Si dangling bond with one Ge, one O and one Si neighbour near the interface of HfO2/SiO2 on (001)-oriented Si0.5Ge0.5 strained to Si, 0.4 Å into the Si0.5Ge0.5 from interface 4, the lower (001) face of Si0.5Ge0.5 against SiO2, total charge +1, reaction: Si-H + H in a bond of the channel → bare Si + H2
functional: hybrid DFT (HSE06)
remark: one path at one site in one model; this method missed its lab check
energy of the initial state relative to the neutral dangling bond alone, H2 in the gas and a hole at the valence edge of Si0.5Ge0.5: -0.26 eV
energy of the transition state relative to the neutral dangling bond alone, H2 in the gas and a hole at the valence edge of Si0.5Ge0.5: 0.96 eV
energy of the final state relative to the neutral dangling bond alone, H2 in the gas and a hole at the valence edge of Si0.5Ge0.5: 0.07 eV